Crystal & Space group & System & Theory & Remark & Highest optical phonon frequency at Γ [cm-1] \\
\hline
orthorhombic Ga$_6$W$_2$Nb & C222 & - & PET-MAD-S 1.6 (machine-learned potential) & without LO-TO splitting & 260 \\
rhombohedral Ca$_2$PI & R-3m & +2.4% [11-20] uniaxial strain, lateral dimensions fixed & DFT (PBE) & without LO-TO splitting & 245 \\
1T-SnSe2 & P-3m1 & at 8 GPa & PBE+D3(BJ) & without LO-TO splitting & 248 \\
trigonal In$_2$Ti$_4$SiO & P-3m1 & - & MACE-MPA-0 (machine-learned potential) & without LO-TO splitting & 364 \\